First-principles data

the gas-phase reaction Mo(N(CH3)2)4 + SiH3OH → Mo(N(CH3)2)3(OSiH3) + HN(CH3)2, second reactant: a molecular model of a lone silanol, in its smallest model; surface modeled: silica by r²SCAN-D4//ωB97X-D3(BJ) (remark: not checked against measurements) -> activation enthalpy at 298 K (from separated reactants, singlet path) -21.8 kJ/mol
HfCl4 + H2O2 → Hf(OOH)Cl3 + HCl (gas-phase protonolysis) by CCSD(T)//ωB97X-D3(BJ) (remark: the same calculation in ωB97M-V missed its lab check on activation energies; the saddle lies below the separated products; its basis overbinds saddles with such heavy atoms, so the barrier is probably too low) -> activation enthalpy at 298 K (from separated reactants, singlet path) -9.8 kJ/mol
gas-phase reaction Ta(OMe)5 + HF → TaF(OMe)4 + MeOH by r²SCAN-D4//PBE0-D3(BJ) (remark: not checked against measurements; the reactants first form a complex; a lower saddle may have been missed; the barrier from the reactants' complex may be much higher) -> activation enthalpy at 298 K (one step, from separated reactants) -42.3 kJ/mol
gas-phase reaction TiH(OMe)3 → Ti(OMe)2 + MeOH by r²SCAN-D4//PBE0-D3(BJ) (remark: not checked against measurements; the saddle lies below the separated products; the program warned about an electronic state; the products need a change of spin) -> activation enthalpy at 298 K (one step) 245.2 kJ/mol
the gas-phase reaction Al(N(CH3)2)2(MeCp) → Al(cyclo[C(CH2)CHCHCHCH])(N(CH3)2) + HN(CH3)2 by CCSD(T)//PBE0-D3(BJ) (remark: the same calculation in ωB97M-V missed its lab check on main-group barriers; the saddle lies below the separated products) -> activation enthalpy at 298 K (one step) 142.8 kJ/mol
gas-phase reaction Hf(OiPr)4 → HfH(OiPr)3 + Me2CO by PBE0-D3(BJ) (remark: not checked against measurements; the saddle lies below the separated products) -> activation enthalpy at 298 K (one step) 184.0 kJ/mol, activation entropy at 298 K and 1 bar (one step) -19 J/(mol K)
the gas-phase reaction AlH2(Me-amd) → AlH + HMe-amd, HMe-amd: N,N'-dimethylacetamidine, Me-amd: N,N'-dimethylacetamidinate by RPBE//PBE0-D3(BJ) (remark: the same calculation in ωB97M-V missed its lab check on main-group barriers; the saddle lies below the separated products; a bond opens before this saddle, over an unknown barrier) -> activation enthalpy at 298 K (one step) 233.2 kJ/mol
gas-phase reaction SiMe(OMe)3 + H2O → SiMe(OH)(OMe)2 + MeOH by PBE0-D3(BJ) (remark: not checked against measurements; the barrier from the reactants' complex may be much higher) -> activation enthalpy at 298 K (one step, from separated reactants) 88.7 kJ/mol, activation entropy at 298 K and 1 bar (one step, from separated reactants) -177 J/(mol K)
gas-phase reaction CuEt → CuH + C2H4 by ωB97M(2)//PBE0-D3(BJ) (remark: not checked against measurements) -> activation enthalpy at 298 K (one step) 168.0 kJ/mol
gas-phase reaction Mo(OEt)6 + NH3 → Mo(NH2)(OEt)5 + EtOH by ωB97M(2)//PBE0-D3(BJ) (remark: not checked against measurements; the barrier from the reactants' complex may be much higher) -> activation enthalpy at 298 K (one step, from separated reactants) 94.0 kJ/mol
gas-phase abstraction pathway from SiH2Cl2 + NH2 to SiHCl2 + NH3 by PW6B95-D3(BJ)//ωB97X-D3(BJ) (remark: the same calculation in ωB97M-V missed its lab check on activation energies) -> activation enthalpy at 298 K (from separated reactants, doublet path) 5.7 kJ/mol
gas-phase reaction Hf(OiPr)4 + HF → HfF(OiPr)3 + iPrOH by ωB97M(2)//PBE0-D3(BJ) (remark: not checked against measurements; the saddle lies below the separated products; the reactants first form a complex; the barrier from the reactants' complex may be much higher) -> activation enthalpy at 298 K (one step, from separated reactants) -43.2 kJ/mol